1. SiO<sub>2</sub> on a Si(110) substrate, Si dangling bond (backed by three Si, a centre of the Pb family) near the interface, 0.9 Å into the Si from interface 1, total charge 0, reaction: Si• + NH3 → Si-NH2 + H: LC-ωPBE (remark: one path at one site in one model; the released atom ends up bonded, not free; an end point may not be fully relaxed; the path dips below its start; not checked against measurements) IS energy referenced to the separated reactants, neutral dangling bond and gas-phase NH<sub>3</sub> 0.41 eV
2. non-crystalline Si<sub>3</sub>N<sub>4</sub> with 4.3 surface NH<sub>2</sub> and 4.3 surface NH per square nanometer, reaction [C2H3O2]* + Hf(NO3)4 → NO3* + [C2H3O2]Hf(NO3)3 at a full inhibitor layer of acetic acid (bound by AcOH + NH2* → C2H3O2* + NH3; 4.3 per nm²), simulation cell cross-section 1.16 nm²: HSE06-D3(BJ)//r²SCAN+rVV10 (remark: not checked against measurements; from a constrained structure, not a true saddle; its edge-sharing tetrahedra may be unusually reactive; one patch of a glass that a learned potential made; the slab has a lower form) apparent barrier (transition state vs. separated reactants) 1.75 eV, energy barrier with respect to the adsorbed state 2.91 eV
3. 3-atom iridium nucleus on the surface of monolayer WS<sub>2</sub>, putative global minimum, unreacted with the surface: r²SCAN+rVV10 (remark: this method missed its lab check; rests on an intact structure that is metastable against reacting with the surface) energy to remove one atom from the cluster as an isolated adatom 2.53 eV
4. H interstitial defect in amorphous InGaZnO<sub>4</sub>, cooling rate = 3 K/ps, sample mean: DD-PBE0 (remark: a learned potential made the glass; not checked against measurements; some of its traps are shallow in r2SCAN, and may ionise in a larger cell) energy of the conduction band minimum relative to the (+1/-1) transition level, between each charge state's most favourable site -0.27 eV